{"formula": "Mg3Cd5Te8", "sg": "Pm", "case": "neutral Mg vacancy (site 3 of 3), 32-atom cell, from the pure elements", "xc": "rev-vdW-DF2", "remark": "doubtful: it includes the strain energy of another functional's geometry", "formation energy [eV]": 3.87}
{"formula": "BiGaO3", "sg": "P21/c", "case": "V(Ga)⁰ center, 40 atoms per supercell", "xc": "r2SCAN", "calculated largest energy gap near the Fermi level [eV]": 1.947, "calculated highest occupied to lowest unoccupied eigenvalue gap [eV]": 0.363}
{"formula": "Fr5PtPoO2", "sg": "P4/mmm", "xc": "OFR2", "remark": "doubtful: the average over energy may be far from the value at the Fermi level itself, and can even change the other way", "DOS near EF (about ±0.4 eV) [states/eV per atom]": 0.588}
{"formula": "Y2NbVO8", "sg": "I-4m2", "xc": "r2SCAN", "E_mix (ref. YVO4 and YNbO4, both I41/amd) [meV atom⁻¹]": 0.740}
{"formula": "RuCo2Ni3Al6", "sg": "Pmm2", "xc": "r2SCAN", "unit-cell edge length a [Å]": 2.932, "b-axis lattice constant [Å]": 5.766, "c-axis length [Å]": 8.474, "mass density [g/cm^3]": 6.455, "average nearest-neighbor distance [Å]": 2.475, "average bond length from Ni to its 14 closest atoms [Å]": 2.660}
{"formula": "NbW2MoTe8", "sg": "P3m1", "case": "Nb(Te)⁰ center (site 4 of 8), 36-atom supercell, referenced to the pure elements", "xc": "r2SCAN+rVV10", "formation energy [eV]": 3.03}
{"formula": "Ca4Se3", "sg": "R-3m", "case": "(11-20) surface, 10.3 Å film", "xc": "r2SCAN", "average nearest-neighbor distance [Å]": 2.880, "z_max − z_min of the slab's atomic positions [Å]": 8.437, "min. internuclear distance [Å]": 2.831}
{"formula": "Sc3Fe8Ga", "sg": "R3m", "case": "Pt(Fe) center (site 2 of 4), 4.17% Pt substitution", "xc": "PBEsol+DMFT", "maximum PM-phase persistent d-shell moment [μB]": 1.119, "largest instantaneous d-shell magnetic moment [μB]": 2.053}